Simulation summary

We ran r2SCAN on Co substituting for Ni at the Σ5 (310)[001] symmetric tilt grain boundary in CsCl-type NiAl (one solute atom per 0.78 nm²) (remark: not checked against measurements) and found that its segregation energy from a substitutional site in bulk NiAl (negative if bound) (most stable site) is -0.02 eV.